First-principles data

HSE06 predicts that Y3TaO7 (Cmcm) has a computed Eg (direct) of 5.27 eV, a computed band gap with SOC of 5.07 eV and a computed direct band gap with SOC of 5.20 eV.
r²SCAN gives yttrium aluminum garnet (Y₃Al₅O₁₂) a mean atoms-in-molecules (AIM) charge on Y of 2.26 e, a mean atoms-in-molecules (AIM) charge on Al of 2.57 e and a mean atoms-in-molecules (AIM) charge on O of -1.64 e.
r²SCAN predicts that Pd₂CaGe₂ (No. 139) has an Im ε_inter at ħω = 0.5 eV of 49, an Im ε_inter at ħω = 0.75 eV of 34, an Im ε_inter at ħω = 1 eV of 20, an Im ε_inter at ħω = 1.25 eV of 16, an Im ε_inter at ħω = 1.5 eV of 13 and an Im ε_inter at ħω = 2 eV of 10.
r2SCAN+rVV10 gives (PCl4)(ICl2) (P-421m) a formation energy per atom of -0.7 eV per atom.
r²SCAN gives fluorite-type Ga₂Au a shear modulus G of 19.0 GPa, a Young's modulus E of 53.1 GPa, a transverse contraction ratio of 0.40, a ρ of 9.85 g/cm^3, a bulk modulus of 88.5 GPa and a universal elastic anisotropy index of 0.64.
r²SCAN gives Co₂Y₅B₆ (No. 166) a ρλ product along the least favorable axis of 91.4 ×10⁻¹⁶ Ω m².
r²SCAN gives Y₄GeSiS₂ (No. 119) an Im ε_inter at ħω = 0.5 eV of 19, an Im ε_inter at ħω = 0.75 eV of 17, an Im ε_inter at ħω = 1 eV of 16, an Im ε_inter at ħω = 1.25 eV of 14, an Im ε_inter at ħω = 1.5 eV of 13 and an Im ε_inter at ħω = 2 eV of 9.4.
r2SCAN+rVV10 predicts that EuMg5Bi2Sb2 (P-3m1) has a Eu 5d contribution to N(EF) in states per eV per Eu atom of 0.017, a Eu 4f contribution to N(EF) in states per eV per Eu atom of 0.47, a Bi 6s contribution to N(EF) in states per eV per Bi atom of 0.00, a Bi 6p contribution to N(EF) in states per eV per Bi atom of 0.005, a Sb 5s contribution to N(EF) in states per eV per Sb atom of 0.00 and a Sb 5p contribution to N(EF) in states per eV per Sb atom of 0.019.
r²SCAN predicts that Pd₃ScSr₂As₄ (No. 115) has a reflectivity at 450 nm of 37 %, a reflectivity at 550 nm of 34 %, a reflectivity at 633 nm of 34 % and a reflectivity at 650 nm of 34 %.
r2SCAN+rVV10 predicts that Ba2SbO2SI (P21/m) has a hole effective mass at 10° from [101̄] of 1.0 m0, a hole effective mass at 8° from [101] of 3.3 m0 and a hole mass along the b-axis of 5.3 m0.
r2SCAN+SOC gives Gd(NO₃)₃·6H₂O (No. 2) a spin contribution to the magnetization of 0.28 T.
r²SCAN gives ZnMoVTi (No. 99) a number of 3d electrons per titanium atom in filled states of 3.0, a barycentre of the filled part of the Ti 3d band referenced to the Fermi energy of -1.63 eV, a number of 3d electrons per vanadium atom in filled states of 4.0, a barycentre of the filled part of the V 3d band referenced to the Fermi energy of -1.62 eV, a number of 4d electrons per molybdenum atom in filled states of 5.5 and a barycentre of the filled part of the Mo 4d band referenced to the Fermi energy of -2.13 eV.
r²SCAN predicts that WTiHf (No. 74) has an average Bader volume of Hf of 17.0 Å³, an average Bader volume of Ti of 12.5 Å³ and an average Bader volume of W of 25.2 Å³.
r²SCAN predicts that ZnWHf₂ (No. 123) has a number of 5d electrons per hafnium atom in filled states of 3.2, a barycentre of the filled part of the Hf 5d band referenced to the Fermi energy of -1.87 eV, a number of 5d electrons per tungsten atom in filled states of 5.2, a barycentre of the filled part of the W 5d band referenced to the Fermi energy of -1.63 eV, a number of 3d electrons per zinc atom in filled states of 9.9 and a barycentre of the filled part of the Zn 3d band referenced to the Fermi energy of -7.13 eV.
r²SCAN predicts that CuZrP (No. 129) has an average Bader volume of Zr of 14.7 Å³, an average Bader volume of Cu of 11.3 Å³ and an average Bader volume of P of 18.6 Å³.
r²SCAN gives Pt₂Y₃Si₂ (No. 63) a color coordinate L* of 76, a color coordinate a* of -1, a CIELAB yellow-blue coordinate b* of 11 and a metric chroma C*ab of 11.